Simulation summary

Mo6PCl17 (Imm2, #44) was studied in r2SCAN+U+rVV10, where its minimum Mo–Cl interatomic distance equals 2.30 Å and its minimum Mo–P interatomic distance equals 2.63 Å.
Within r2SCAN+U+rVV10, TlCuMnCl6 (C2, #5) is found to have a formation energy from the elements of -1.04 eV/atom.
Within r²SCAN, Sr3YB24 (Pmmm, #47) is found to have a per-atom electron population of the occupied Y(4d) states of 1.5, a centre of gravity of the occupied Y 4d states with respect to the Fermi energy of -4.38 eV, a per-atom electron population of the occupied B(2p) states of 2.5 and a centre of gravity of the occupied B 2p states with respect to the Fermi energy of -5.22 eV.
Within r²SCAN, ScTi5C6 (C2/m) is found to have a partial DOS of Sc 3d states at E_F per eV and Sc atom of 0.15, a partial DOS of Ti 3d states at E_F per eV and Ti atom of 0.16 and a partial DOS of C 2p states at E_F per eV and C atom of 0.27.
Within r2SCAN + spin-orbit coupling, Ac3O4I (P4/mmm, #123) is found to have a hole-band spin splitting of 0.00 meV, a valence-band spin-splitting coefficient α of 0.00 eV Å, a CB spin splitting of 0.00 meV and a conduction-band spin-splitting coefficient α of 0.00 eV Å.
Within r²SCAN, Mg3ZrRh3 (Cmmm) is found to have an imaginary part of the interband dielectric function at 0.5 eV of 60, an imaginary part of the interband dielectric function at 0.75 eV of 39, an imaginary part of the interband dielectric function at 1 eV of 24, an imaginary part of the interband dielectric function at 1.25 eV of 21, an imaginary part of the interband dielectric function at 1.5 eV of 20 and an imaginary part of the interband dielectric function at 2 eV of 17.
Within r²SCAN, CaPtCuGa2 (P4/nmm, #129) is found to have an electronic density of states at the Fermi level N(E_F) of 0.41 per eV per atom.
Within r2SCAN+rVV10, La4N2TeSe2 (C2/m) is found to have a Bader partial charge averaged over La sites of 1.81 e, a Bader partial charge averaged over N sites of -1.66 e, a Bader partial charge averaged over Te sites of -1.24 e and a Bader partial charge averaged over Se sites of -1.33 e.
La2Au3Ga4Sn (P-4m2, #115) was studied in r²SCAN, where its lightness in the CIE L*a*b* color space equals 79, its color coordinate a* equals 2, its b* value equals 1 and its C* value in CIELAB color space equals 2.
Within r²SCAN, Ba5In2As (I4/mcm) is found to have a net magnetization of 0.012 T and an electron spin polarisation at ε_F of 51 %.
Within r²SCAN, SrNi5P3 (Cmcm, #63) is found to have a second-order elastic constant C44 of 57.0 GPa, a second-order elastic constant C55 of 87.3 GPa and a second-order elastic constant C66 of 74.1 GPa.
Within r²SCAN, Pd9PtZn2 (P4/mmm) is found to have an imaginary part of the interband dielectric function at 0.5 eV of 113, an imaginary part of the interband dielectric function at 0.75 eV of 86, an imaginary part of the interband dielectric function at 1 eV of 62, an imaginary part of the interband dielectric function at 1.25 eV of 38, an imaginary part of the interband dielectric function at 1.5 eV of 27 and an imaginary part of the interband dielectric function at 2 eV of 17.